{"formula": "oxygen interstitial (O_i) in amorphous In-Ga oxide with In:Ga = 1:5", "case": "at a site where it rests at charge 0 as a peroxide ion, with O bonded to Ga at 1.97 Å, Ga at 2.01 Å, and O bonded to Ga at 1.92 Å, Ga at 2.02 Å, Fermi level at the conduction band minimum, against ½O2", "xc": "HISS", "remark": "a learned potential made the glass; not checked against measurements, and a related check on crystals missed; one site in one model; includes a lasting rearrangement of the glass", "formation energy (charge -2) [eV]": -3.06}
{"formula": "tantalum metal (Ta)", "sg": "Im-3m", "case": "S interstitial at the 1/2⟨111⟩ 71° mixed dislocation, Burgers vector 1/2⟨111⟩, line along ⟨111⟩, glide plane (110), one defect per 8.5 Å of line", "xc": "RPBE on PBEsol geometries", "remark": "the same calculation in r2SCAN missed its lab check", "binding energy to the dislocation (positive if they attract) [eV]": 1.42}
{"formula": "clean monoclinic ZrO2(-111) surface", "case": "band of the Mo-O stretch of O bonded to Mo and two Zr (one mode per cell) at the reacting site after the step MoO2Cl2 → MoO2Cl* + Cl*, 1.3 nm² cell", "xc": "rev-vdW-DF2", "remark": "such values missed their lab check in r2SCAN+rVV10; the product may have lower forms", "harmonic wavenumber [cm-1]": 704}
{"formula": "Si (Fd-3m) doped with 1.56 at.% substitutional Se (7.7×10²⁰ cm⁻³)", "case": "periodic array of neutral dopants, at the undoped r2SCAN lattice, no spin-orbit coupling", "xc": "DFT (r2SCAN)", "remark": "not checked against measurements; its carriers are neither clearly free nor bound; the conduction band edge is ill-defined", "shift on doping of the lowest level into which the conduction band edge splits [eV]": -0.233, "spectral weight of the lowest level into which the conduction band edge splits [%]": 57, "shift on doping of the second-lowest level into which the conduction band edge splits [eV]": 0.030, "spectral weight of the second-lowest level into which the conduction band edge splits [%]": 21, "shift on doping of the third-lowest level into which the conduction band edge splits [eV]": 0.292, "spectral weight of the third-lowest level into which the conduction band edge splits [%]": 19}